Calculated properties

compound  symmetry  case  theory  result
AsGaInP  P-4m2  +1.5% uniaxial strain along [001], other dimensions held  r2SCAN-L  strain energy per atom 2.315 meV per atom; uniaxial normal stress (compression negative) 1.685 GPa
Cd2HgMg2Te5  R3m  -3.6% biaxial strain in the (0001) plane, other dimensions held  PET-OMat-S (machine-learned potential)  strain energy per atom 25.28 meV per atom; ⟨σ∥⟩ (tension positive) -3.392 GPa
NiAs-type MgSe  P63/mmc  +2% biaxial strain in the (0001) plane  r²SCAN  strain energy per atom 7.707 meV per atom; ⟨σ∥⟩ (tension positive) 2.966 GPa
tetragonal BaO3Pb  -  +2% biaxial strain in the (100) plane  r²SCAN  strain energy per atom 7.651 meV per atom; ⟨σ∥⟩ (tension positive) 3.737 GPa